DFT results

When solute Ir atoms in palladium silicide (Pd2Si) (No. 189) (rich limits from the elemental reference phases or the onset of spontaneous vacancy formation, neglecting secondary compound phases) is calculated with r2SCAN (remark: not checked against measurements; this route is in doubt), the Q_int (equilibrium, Pd-rich, from the most stable site) is 2.63 eV and the Q_int (equilibrium, Si-rich, from the most stable site) is 3.67 eV.

When dissolved W in Ta4N5 (I4/m) (rich limits set by the pure elements or spontaneous vacancies, ignoring other compounds) is calculated with optB86b-vdW on r2SCAN geometries (remark: not checked against measurements), the Q_int (equilibrium, Ta-rich, from the most stable site) is 5.36 eV and the Q_int (equilibrium, N-rich, from the most stable site) is 7.92 eV.

We ran PBEsol on r2SCAN geometries on solute Ge atoms in titanium carbide (TiC) (No. 225) (rich limits from the elemental reference phases or the onset of spontaneous vacancy formation, neglecting secondary compound phases) (remark: not checked against measurements) and found that its Q_int (equilibrium, Ti-rich, from the most stable site) is 7.18 eV and its Q_int (equilibrium, C-rich, from the most stable site) is 6.51 eV.

We ran PBEsol on r2SCAN geometries on solute Pd atoms in tungsten (W) (No. 223) (remark: the same calculation in r2SCAN missed its lab check) and found that its Q_int (equilibrium, from the most stable site) is 7.29 eV.

When dissolved Ru in TiSi (Pnma) (rich limits set by the pure elements or spontaneous vacancies, ignoring other compounds) is calculated with RPBE on r2SCAN geometries (remark: not checked against measurements), the Q_int (equilibrium, Ti-rich, from the most stable site) is 4.40 eV and the Q_int (equilibrium, Si-rich, from the most stable site) is 4.43 eV.

We ran optB86b-vdW on r2SCAN geometries on dissolved Co in ZrSi2 (Cmcm) (rich limits set by the pure elements or spontaneous vacancies, ignoring other compounds) (remark: not checked against measurements) and found that its Q_int (equilibrium, Zr-rich, from the most stable site) is 3.60 eV and its Q_int (equilibrium, Si-rich, from the most stable site) is 3.60 eV.

When solute Ga atoms in zirconium nitride (ZrN) (No. 225) (rich limits from the elemental reference phases or the onset of spontaneous vacancy formation, neglecting secondary compound phases) is calculated with PBEsol on r2SCAN geometries (remark: not checked against measurements), the Q_int (equilibrium, Zr-rich, from the most stable site) is 7.79 eV and the Q_int (equilibrium, N-rich, from the most stable site) is 9.85 eV.

We ran PBEsol on r2SCAN geometries on solute Sb atoms in nickel disilicide (NiSi2) (No. 225) (rich limits from the elemental reference phases or the onset of spontaneous vacancy formation, neglecting secondary compound phases) (remark: not checked against measurements) and found that its Q_int (equilibrium, Ni-rich, from the most stable site) is 5.93 eV and its Q_int (equilibrium, Si-rich, from the most stable site) is 5.25 eV.

When solute Ge atoms in tungsten mononitride (WN) (No. 221) (rich limits from the elemental reference phases or the onset of spontaneous vacancy formation, neglecting secondary compound phases) is calculated with PBEsol on r2SCAN geometries (remark: not checked against measurements), the Q_int (equilibrium, W-rich, from the most stable site) is 4.89 eV and the Q_int (equilibrium, N-rich, from the most stable site) is 4.89 eV.

When solute Rh atoms in trimolybdenum silicide (Mo3Si) (No. 223) (rich limits from the elemental reference phases or the onset of spontaneous vacancy formation, neglecting secondary compound phases) is calculated with PBEsol on r2SCAN geometries (remark: not checked against measurements), the Q_int (equilibrium, Mo-rich, from the most stable site) is 7.00 eV and the Q_int (equilibrium, Si-rich, from the most stable site) is 6.71 eV.

When solute Si atoms in zirconium carbide (ZrC) (No. 225) (rich limits from the elemental reference phases or the onset of spontaneous vacancy formation, neglecting secondary compound phases) is calculated with optB86b-vdW on r2SCAN geometries (remark: not checked against measurements), the Q_int (equilibrium, Zr-rich, from the most stable site) is 5.71 eV and the Q_int (equilibrium, C-rich, from the most stable site) is 4.52 eV.

We ran PBEsol on r2SCAN geometries on solute Ge atoms in vanadium nitride (VN) (No. 187) (rich limits from the elemental reference phases or the onset of spontaneous vacancy formation, neglecting secondary compound phases) (remark: not checked against measurements) and found that its Q_int (equilibrium, V-rich, from the most stable site) is 8.37 eV and its Q_int (equilibrium, N-rich, from the most stable site) is 10.66 eV.

We ran optB86b-vdW on r2SCAN geometries on solute Cd atoms in tungsten disilicide (WSi2) (No. 139) (rich limits from the elemental reference phases or the onset of spontaneous vacancy formation, neglecting secondary compound phases) (remark: not checked against measurements; may not be converged with the cell's size; a lower, disordered structure isn't counted; this route is in doubt) and found that its Q_int (equilibrium, W-rich, from the most stable site) is 6.85 eV and its Q_int (equilibrium, Si-rich, from the most stable site) is 6.39 eV.

We ran RPBE on r2SCAN geometries on solute Au atoms in diniobium nitride (Nb2N) (No. 162) (rich limits from the elemental reference phases or the onset of spontaneous vacancy formation, neglecting secondary compound phases) (remark: not checked against measurements; a lower, disordered structure isn't counted; this route is in doubt) and found that its Q_int (equilibrium, Nb-rich, from the most stable site) is 4.44 eV and its Q_int (equilibrium, N-rich, from the most stable site) is 5.66 eV.

When solute Ge atoms in molybdenum mononitride (MoN) (No. 62) (rich limits from the elemental reference phases or the onset of spontaneous vacancy formation, neglecting secondary compound phases) is calculated with PBEsol on r2SCAN geometries (remark: not checked against measurements; the perfect host can distort, which makes this less sure; this route is in doubt), the Q_int (equilibrium, Mo-rich, from the most stable site) is 6.68 eV and the Q_int (equilibrium, N-rich, from the most stable site) is 7.75 eV.

When solute Mg atoms in hafnium diboride (HfB2) (No. 191) (rich limits from the elemental reference phases or the onset of spontaneous vacancy formation, neglecting secondary compound phases) is calculated with optB86b-vdW on r2SCAN geometries (remark: not checked against measurements; may not be converged with the cell's size; this route is in doubt), the Q_int (equilibrium, Hf-rich, from the most stable site) is 10.87 eV and the Q_int (equilibrium, B-rich, from the most stable site) is 14.00 eV.

We ran RPBE on r2SCAN geometries on solute Ir atoms in nickel monosilicide (NiSi) (No. 62) (rich limits from the elemental reference phases or the onset of spontaneous vacancy formation, neglecting secondary compound phases) (remark: not checked against measurements) and found that its Q_int (equilibrium, Ni-rich, from the most stable site) is 3.58 eV and its Q_int (equilibrium, Si-rich, from the most stable site) is 4.51 eV.

We ran optB86b-vdW on r2SCAN geometries on dissolved Os in Ta2C (P-3m1) (rich limits set by the pure elements or spontaneous vacancies, ignoring other compounds) (remark: not checked against measurements; a lower, disordered structure isn't counted; this route is in doubt) and found that its Q_int (equilibrium, Ta-rich, from the most stable site) is 7.73 eV and its Q_int (equilibrium, C-rich, from the most stable site) is 8.72 eV.

We ran r2SCAN on solute Ge atoms in zirconium diboride (ZrB2) (No. 191) (rich limits from the elemental reference phases or the onset of spontaneous vacancy formation, neglecting secondary compound phases) (remark: not checked against measurements; may not be converged with the cell's size; this route is in doubt) and found that its Q_int (equilibrium, Zr-rich, from the most stable site) is 11.81 eV and its Q_int (equilibrium, B-rich, from the most stable site) is 10.21 eV.

When solute Cd atoms in tantalum nitride (TaN) (No. 187) (rich limits from the elemental reference phases or the onset of spontaneous vacancy formation, neglecting secondary compound phases) is calculated with PBEsol on r2SCAN geometries (remark: not checked against measurements; a structure wasn't relaxed in its final electronic state; a lower, disordered structure isn't counted; this route is in doubt), the Q_int (equilibrium, Ta-rich, from the most stable site) is 12.00 eV and the Q_int (equilibrium, N-rich, from the most stable site) is 14.67 eV.

When dissolved Ag in Ta (P42/mnm) is calculated with PBEsol on r2SCAN geometries (remark: the same calculation in r2SCAN missed its lab check; this route is in doubt), the Q_int (equilibrium, from the most stable site) is 4.63 eV.